Calculated properties

With a mean-field microkinetic model on optB88-vdW//rev-vdW-DF2 (worse than guessing on published processes), we obtain for thermal PtSi ALD on PtSi(011) (Si termination, b < a < c) with Pt(CH3)2(CO)2 as the precursor and SiH4 followed by H2 as co-reactants (doses: 10 Pa for 2 s then 100 Pa for 10 s then 100 Pa for 10 s, with 5 s purges) (remark: this model missed its lab check; growth from the precursor alone may be false; the model has no sink for the precursor's carbon, so any that stays limits growth; saturation is unsure, as dense layers rebuild the surface; unlimited, CVD-like growth from an endless supply of gas, with solid C favoured) a net growth per cycle (GPC) of Pt at 300 °C of 1.3 atoms/nm², a net growth per cycle (GPC) of Si at 300 °C of 1.3 atoms/nm², a net growth per cycle (GPC) of Pt at 400 °C of 9.6 atoms/nm² and a net growth per cycle (GPC) of Si at 400 °C of 9.5 atoms/nm².